Task: estimate the DFT (LDA) result for In2AlSbAs2 [I-4m2].
Answer: enthalpy of formation -0.23 eV/atom

Q: What does DFT-PBEsol give for PbSn [Pm-3m]?
A: The enthalpy of formation is 0.03 eV/atom.

Q: What does PET-MAD-S 1.6 (machine-learned potential) give for Ge2SbGaS5 [P3m1] (remark: doubtful: it includes the strain energy of another functional's geometry)?
A: The enthalpy of formation is -0.32 eV/atom.

Q: What does SevenNet-l3i5 (machine-learned potential) give for TaMoN2 [P3m1]?
A: The enthalpy of formation is -0.74 eV/atom.

Task: estimate the DFT-PBE result for Pb2MgSe2Te [Immm].
Answer: enthalpy of formation -0.66 eV/atom

Q: What does DFT-PBE give for LiOsPb2O6 [Fm-3m]?
A: The enthalpy of formation is -1.21 eV/atom.

Q: What does MACE-MPA-0 (machine-learned potential) give for LuYCu6 [R-3m]?
A: The enthalpy of formation is -0.17 eV/atom.

Q: What does PBEsol+D3(BJ) give for SrSnSe3 [P63mc] (remark: doubtful: it includes the strain energy of another functional's geometry)?
A: The enthalpy of formation is -0.80 eV/atom.

Q: What does PBE+U give for VFe4ZnO8 [Imm2]?
A: The enthalpy of formation is -1.79 eV/atom.

Q: What does DFT-PBE give for LiCu2 [I4/mmm]?
A: The enthalpy of formation is 0.01 eV/atom.

Q: What does SevenNet-l3i5+D3(BJ) (machine-learned potential) give for LaLuO3 [P3m1]?
A: The enthalpy of formation is -3.57 eV/atom.

Q: What does PBE+D3(BJ) give for Sn3ReS8 [P-6m2]?
A: The enthalpy of formation is -0.27 eV/atom.